[r²SCAN] AgCu2PSe4 (I-42m): formation energy = -0.20 eV per atom
[r²SCAN] Y2NiPdAs2 (Pmc2_1): formation energy = -1.24 eV per atom
[LDA] Ir2RhAl8 (Immm) (remark: doubtful: it includes the strain energy of another functional's geometry): formation energy = -0.65 eV per atom
[PET-MAD-S 1.6 (machine-learned potential)] Zn8N4H3F (C222): formation energy = -0.18 eV per atom